DFT results

Crystal & Case & Theory & Result \\
\hline
gas-phase reaction Si(CH3)3(OCH3) + cyclo[OSiH2OSiH2OSiH2OSiH2] → Si(CH3)3(OSiH2OSiH2OSiH2OSiH2OCH3) & second reactant: a molecular model of a siloxane ring of four Si; surface modeled: silica & ωB97X-D3(BJ) & entropy of activation at 298 K and 1 bar (singlet pathway, from separated reactants) -229.5 J/(mol K); ZPE correction to the singlet barrier height measured from the isolated reactants 11.8 kJ mol⁻¹ \\
antipolar orthorhombic (Pbca) HfO2 with Ca on 3.12% of the cation sites and compensating vacancies on 1.56% of the O sites & clamped to the polar phase's (111) plane at -2% biaxial strain, in its own lowest orientation, one quasi-random Hf31CaO63 cell & r²SCAN+rVV10 & effective CN of Ca 5.9; mean bond length at Ca sites 2.278 Å; effective CN of Hf 6.7; mean bond length at Hf sites 2.117 Å; effective CN of O 3.4; mean bond length at O sites 2.118 Å \\